[r2SCAN+rVV10] CaSO4(010) deposited on BaBr2(100): work of separation per unit area = 0.54 J m-2, minimum distance across the interface d_min = 2.78 Å, interfacial dipole = -0.70 eV